Computed values

Crystal & Symmetry & System & Functional & Remark & Result \\
\hline
KNaGdTaO$_5$ & #129 & Cl$_\text{O}$ (6-fold site), 1/20 substitution & HSE06 hybrid DFT & - & calculated largest eigenvalue gap in the neighborhood of the Fermi level 2.475 eV; calculated HOMO-LUMO energy gap ΔE$_{HL}$ 1.760 eV; total spin magnetic moment of the cell 27 μB; largest atomic spin magnetic moment 6.953 μB \\
Cs4Cl3Br & Pm-3m & neutral Cl vacancy, 32-atom cell & DSH & - & calculated largest eigenvalue gap in the neighborhood of the Fermi level 5.405 eV; calculated HOMO-LUMO energy gap ΔE$_{HL}$ 1.959 eV; total spin magnetic moment of the cell 1 μB; largest atomic spin magnetic moment 0.020 μB \\
Li2AgTlCl6 & No. 146 & Al_Tl, 1/4 substitution & r²SCAN+rVV10 & doubtful & calculated largest eigenvalue gap in the neighborhood of the Fermi level 2.656 eV \\
PbN2S2 & P2_12_12_1, no. 19 & - & HSE06 hybrid DFT & - & calculated largest eigenvalue gap in the neighborhood of the Fermi level 1.744 eV; calculated HOMO-LUMO energy gap ΔE$_{HL}$ 1.744 eV \\